Within vdW-DF2, BaLaZr2O5 (P4/mmm, tetragonal) is found to have a calculated VBM–CBM gap of 0.00 eV.

Mg2BeS3 (Cc, monoclinic) was studied in SCAN0, where its calculated VBM–CBM gap equals 5.37 eV.

Within HSE06, Ir2NiCuAl4 (Cmmm) is found to have a calculated VBM–CBM gap of 0.00 eV.

ZnSiGeO5 (C2/c, monoclinic) was studied in AK13, where its calculated VBM–CBM gap equals 3.86 eV.